Computed values

RbBS3 (P21/c); PET-MAD-S 1.6+D3(BJ) (machine-learned potential); energy of formation -0.95 eV/atom
Sn₂Ge₂TeSe₃ (Cm, No. 8); MACE-MPA-0 (machine-learned potential); energy of formation -0.29 eV/atom
Al2GaP2As (P3m1); DFT (LDA); energy of formation -0.48 eV/atom
Zr₂Se₃S (Cm, No. 8), two-dimensional structure, 1 layer thick; PBE+D3(BJ); energy of formation -1.33 eV/atom
Cu₂PBr (R3m, No. 160); DFT-PBE; energy of formation -0.02 eV/atom
spinel Y₂CdSe₄; DFT-PBE; energy of formation -1.53 eV/atom
Si₅GeN₈ (Pm, No. 6); DFT-PBE; energy of formation -0.91 eV/atom
In₂Sc₄AlN₇ (Imm2, No. 44); PET-OMat-S (machine-learned potential); energy of formation -1.15 eV/atom